Calculated properties

Within r²SCAN, AgInGeS4 (I-4) is found to have an electric field gradient Vzz at Ge of -0.73 ×10²¹ V/m², an electric field gradient asymmetry η at the germanium nucleus of 0.00, an unsigned quadrupole coupling constant (QCC) of Ge of 3.48 MHz, a highest Ge NQR frequency of 0.581 MHz, an electric field gradient Vzz at S of 12.2 ×10²¹ V/m² and an electric field gradient asymmetry η at the sulfur nucleus of 0.93.